Computed values

| compound | space group | case | method | remark | E_vac − EF [eV] |
|---|---|---|---|---|---|
| Y3Rh2NiIn3 | P-62m | (10-10) surface, 12.8 Å film | r²SCAN+rVV10 | - | 3.45 |
| GeSe (germanium selenide) | - | Al substitutional on Ge in a sheet, 11.1% Al doping | DFT-PBEsol | doubtful | 3.60 |
| Sc2IrO6 | P42/mnm | (001) surface, 14.0 Å film | DFT-PBEsol | - | 3.84 |
| ScMoB2 | Amm2 | (010) surface, 6.5 Å film | DFT-PBEsol | - | 3.69 |
| FePt2 | #139 | (101) facet, 13.2 Å thick | rVV10 | - | 5.18 |
| BaPdAlSi2 | I-4m2 | (100) surface, 8.6 Å film | r²SCAN+rVV10 | - | 3.57 |
| GdAu2In | Fm-3m | (110) surface, 7.3 Å film | DFT-PBEsol | - | 3.73 |
| ZrCl (zirconium monochloride) | - | neutral antisite Cl on the Zr sublattice in a sheet, supercell of 36 atoms | DFT-PBEsol | doubtful | 4.39 |
| Ta2W9Mo | P-3m1 | (10-10) surface, 11.6 Å film | DFT-PBEsol | - | 4.23 |
| BaMg2Si2 | #139 | (100) facet, 9.2 Å thick | MVS | - | 2.95 |
| LaY5Bi6 | #12 | (010) facet, 6.7 Å thick | DFT-PBEsol | - | 3.86 |
| Mg3Y3PtSi2 | P-62m | (10-10) surface, 18.6 Å film | SCAN+rVV10 | - | 3.00 |
| PtNiCu6 | #12 | (010) facet, 3.6 Å thick | DFT-HSE06 | - | 4.72 |
| WMoS3Se | - | vanadium substitutional on W in a sheet, sublattice concentration 1/6 | N12 | doubtful | 5.75 |
| TiNiAl2 | #156 | (11-20) facet, 5.6 Å thick | vdW-DF-cx | - | 3.85 |
| Al5Si | P-62m | (10-10) surface, 16.9 Å film | DFT-PBEsol | - | 4.12 |